According to r2SCAN meta-GGA, In2Ga5Al (space group P-1) has a mean Bader charge (In) of 0.22 e, a mean Bader charge (Ga) of -0.28 e and a mean Bader charge (Al) of 0.93 e.